aqueous Ge-Si scission with HF$_{2}$⁻ as the etching species (GeH$_{2}$(SiH$_{3}$)-SiH$_{3}$ cluster for SiGe), direct reaction in 1 M etchant without forming an adduct, 4 extra explicit solvent waters by ωB97M-V/SMD//B3LYP-D4 (remark: this method missed its lab check) → ΔG$_{RC}$ relative to isolated reactants (T = 25 °C) 26.7 kJ mol⁻¹, G(TS) − G(separated reactants) at 25 °C for forming Ge-F, breaking Ge-Si and transferring H 155.4 kJ mol⁻¹, ΔG of the product complex vs. separated reactants (25 °C) 10.6 kJ mol⁻¹
hexagonal pentatitanium trisilicide (No. 193), Hf$_{Ti}$ center, most stable of the symmetry-inequivalent sites by DFT (r2SCAN) → local magnetic moment on Hf 0 μ_B, relaxation volume 4.4 Å3, minimum Hf-Si distance 2.62 Å, minimum Hf-Ti distance 3.16 Å
NaCl-type GaN with 8.33% Mg and 4.17% Ta substitution on the cation sublattice, fully relaxed Ga$_{42}$Mg$_{4}$Ta$_{2}$N$_{48}$ supercell, one special quasi-random structure by DFT (LDA) (remark: the same calculation in HSE06 missed its lab check) → calculated band gap (counting any defect levels) 1.1 eV
O interstitial near the amorphous ZrO$_{2}$/amorphous Al$_{2}$O$_{3}$ interface, 1.2 Å from interface 2 inside amorphous Al$_{2}$O$_{3}$, coordinated by 1 Al + 1 O + 1 Zr in the 0 charge state and by 2 Al + 1 Zr in the -2 state by TASK (remark: one site in one model; a metastable level in HSE06; the defect moves or rebonds away from this site; not converged with the cell's size; its depth differs with its charge; the same calculation in HSE06 missed its lab check) → thermodynamic transition level ε(-1/-2) relative to the valence band maximum of amorphous ZrO$_{2}$ 1.06 eV